DFT results

Within rev-vdW-DF2, the band of the O-H stretch of OH bonded to Si (one mode per cell) at the reacting site after the step O-HfCl3* + H2O2 → O-HfCl2(OOH)* + HCl (earlier: HfCl4 binds at O-H and loses Cl as HCl) on (101)-oriented alpha-cristobalite SiO₂ with 4.9 Q3 Si-OH surface sites per nm² (1.6 nm² cell) (remark: such values missed their lab check in r2SCAN+rVV10; the product may have lower forms) is found to have a harmonic wavenumber of 3658 cm-1.